{"compound": "monoclinic HfO2", "space_group": "P21/c", "system": "Tc on Hf's site, charge -1, spin 1, about C1 symmetry, nucleus: Hf with 7 O at 2.04 to 2.24 Å, 3.33 Å from the atom with the most spin", "method": "DD-PBE0 on HSE06 geometries", "remark": "hardly checked against measurements for such a metal; the isotropic part lacks core polarization", "isotropic ¹⁷⁷Hf hyperfine coupling a [MHz]": 5.85, "axial ¹⁷⁷Hf hyperfine coupling b (A∥ = a + 2b) [MHz]": 0.32}